First-principles data

Compound; Symmetry; Case; Theory; Result
Sc₂Cu₂Zn₃; C2/m; -; HSE; mean density of states in a window of roughly ±0.2 eV centred on EF 0.425 states/eV per atom
IrRh; Pmmn; (110) surface, 8.8 Å film; GGA-PBEsol; mean density of states in a window of roughly ±0.2 eV centred on EF 1.271 states/eV per atom
Ti4C2GeSn; P-6m2; -; r2SCAN+rVV10; mean density of states in a window of roughly ±0.2 eV centred on EF 0.395 states/eV per atom
VAgAl₂; P4/mmm; -; r2SCAN+D3(BJ)-ATM; "mean density of states in a window of roughly ±0.2 eV centred on EF 0.350 states/eV per atom; mean Fermi velocity ⟨vF⟩ 4.368 10⁵ m/s"
La₂CoAg; P2₁/m; (010) slab, 11.1 Å thick film; DFT-LDA; mean density of states in a window of roughly ±0.2 eV centred on EF 0.935 states/eV per atom
HfPdCu; P4/mmm; (110) slab, 9.5 Å thick film; vdW-DF-C09; mean density of states in a window of roughly ±0.2 eV centred on EF 0.534 states/eV per atom
TaNb2O6; P42/mnm; (001) surface, 13.1 Å film; GGA-PBEsol; mean density of states in a window of roughly ±0.2 eV centred on EF 0.448 states/eV per atom
ThSb; Pm-3m; (110) surface, 13.5 Å film; r2SCAN+SOC; mean density of states in a window of roughly ±0.2 eV centred on EF 0.966 states/eV per atom